1. AlMe2(OiPr) adsorbed on Si(111), with one Cl on each top Si atom, coverage 0.87 per nm², intact: r2SCAN+rVV10 (remark: at best metastable, as a reacted form is lower in r2SCAN+rVV10) shortest nonbonded distance from Al of the adsorbed species to Cl of the substrate surface 3.33 Å